{"formula": "Ir1 Mo3 Zr2", "sg": "P63/mmc, hexagonal", "xc": "r2SCAN meta-GGA", "ρ [g/cc]": 10.31, "average nearest-neighbor distance [angstrom]": 2.748, "a [angstrom]": 5.215, "c lattice constant [angstrom]": 9.058, "mean bond length at the Mo site for 6-fold coordination [angstrom]": 2.651}
{"formula": "Al4 As3 In1 Sb2", "sg": "C2, monoclinic", "xc": "r2SCAN meta-GGA", "ΔH_f [eV per atom]": -0.43}